Calculated properties

| compound | space group | system | theory | remark | result | observed |
|---|---|---|---|---|---|---|
| BeZn3S4 | P-43m | +0.8% uniaxial strain along [001] | r2SCAN meta-GGA | without LO-TO splitting | highest-frequency Γ mode without LO–TO splitting 489 cm^-1 | - |
| K₂NiF₂Br₂ | C2/m, monoclinic | - | DFT (PBEsol) | - | E_f -1.79 eV per atom | - |
| ordered Sr₀.₂₅Ca₀.₇₅S | P4/mmm, tetragonal | - | HSE06 hybrid DFT | - | calculated minimum direct band gap 3.414 eV | - |
| KAuO₂ (potassium aurate) | C2/m, monoclinic | - | RS-DDH | - | calculated bandgap energy 3.77 eV | - |
| D03 Mn₃Ga | - | - | HSE06 hybrid DFT | not the ground state | net magnetic moment μ 3.16 Bohr magnetons per atom | Mn3Ga (cubic D0_3, Fm-3m): saturation moment per atom 0.133 μB (film, 300 K, on V-buffered MgO, possible atomic disorder) |
| Sc2GaAlN4 | I-4 | +0.8% biaxial strain in the (001) plane | DFT (PBEsol) | - | E_strained − E_unstrained 0.525 meV per atom; mean in-plane stress σ_∥ (positive = tensile) 0.881 GPa | - |
| MgHg4SeTe4 | Imm2 | - | DFT (PBEsol) | without LO-TO splitting | highest-frequency Γ mode without LO–TO splitting 261 cm^-1 | - |
| NiAs-type scandium monotelluride | P6₃/mmc, hexagonal | +3% uniaxial strain along [11-20] | DFT-LDA | without LO-TO splitting | highest-frequency Γ mode without LO–TO splitting 234 cm^-1 | - |
| Ni₆SiAs | P4/mmm, tetragonal | - | PBEsol+DMFT | - | calculated bandgap energy 0.00 eV | - |
| C₂H₂O₄ (ethanedioic acid) | P2₁/c, monoclinic | at 1 GPa | MACE-MPA-0+D3(BJ) (machine-learned potential) | doubtful: it relaxed to a cell whose proportions differ from the given one's by over 8%; without LO-TO splitting | highest-frequency Γ mode without LO–TO splitting 2520 cm^-1 | - |
| ordered Sc₀.₄In₀.₂Ga₀.₄N | C2/m, monoclinic | on the lattice of Sc2InAl2N5 | HSE06 hybrid DFT | - | calculated minimum direct band gap 3.296 eV | - |
| Cs₂OsZnC₆N₆ | Fm3̄m, cubic | - | r2SCAN meta-GGA | - | directional harmonic mean hole mass ⟨1/m_h*⟩⁻¹ 1.614 mₑ; median ħω of optical transitions 8.624 eV | - |
| gamma-indium monoselenide | R3m, rhombohedral | - | r2SCAN+D3(BJ) | - | unit-cell edge length a 4.024 Å; c-axis length 25.31 Å; D_calc 5.441 g/cc; average nearest-neighbour interatomic distance 2.645 Å; smallest first-neighbour distance of indium 2.644 Å; first-shell In bond distance (max.) 2.787 Å | a = 4 Å (rhombohedral, X-ray diffraction), density 5.53 g/cm³ (rhombohedral) |
| Co₂Ni₂GePb | P4mm, tetragonal | - | PBEsol+SOC | - | net magnetic moment μ 0.21 Bohr magnetons per atom | - |
| Ga3In2Bi3Sb2 | C2 | - | r2SCAN meta-GGA | - | D_calc 6.567 g/cc; average nearest-neighbour interatomic distance 2.734 Å; unit-cell edge length a 14.30 Å; cell length b 6.431 Å; c-axis length 10.13 Å; β (conventional cell) 134.7 degrees | - |
| NaAgZnS₂ | P3m1, trigonal | - | r2SCAN meta-GGA | - | cell volume per atom 20.1 Å³ per atom | - |